{"compound": "dissociative ionization of gaseous GaH2(PH3) into GaH(PH3) + H⁺ + 2 e⁻ by electron impact", "method": "PBE0-D3(BJ)//ωB97X-D3(BJ)", "remark": "not checked against measurements", "0 K thermochemical limit for the reaction [eV]": 15.56}